rVV10 run on hexagonal La2O3 (P-3m1), +2.4% biaxial strain in the (10-10) plane, other dimensions held finished: calculated smallest valence-to-conduction band gap at the same k-point = 3.819 eV; vs measured: La2O3 (C-form, Ia-3): optical gap = 5.6 eV (film, onset of strong absorption, UV absorption edge)
HSE run on AgBaF6 (R-3m, No. 166) (remark: without LO-TO splitting) finished: highest phonon wavenumber at q = 0 (without LO–TO splitting) = 517 cm⁻¹
GGA-PBEsol run on AlLiSi2O6 (C222, No. 21) finished: minimum optical phonon frequency ω_min at the Γ point (imaginary modes negative) = -39.80 cm⁻¹
HSE06+D3(BJ) run on MoSbBi (I4/mmm), at 4 GPa finished: cell volume per atom = 22.0 A^3/atom